Computed values

W (110), bare, dichlorobis(cyclopentadienyl)hafnium adsorbed on a full inhibitor layer of acetic acid (bound by AcOH → C2H3O2* + ½ H2; 7.4 per nm²), less one molecule per cell,, 1.48 nm² cell by r2SCAN+rVV10 => d(Cl_mol···H_inh), shortest 2.88 angstrom, z-position of the precursor Hf relative to the top heavy atom of the undisturbed layer 4.3 angstrom, q_Bader of the adsorbed molecule -0.12 e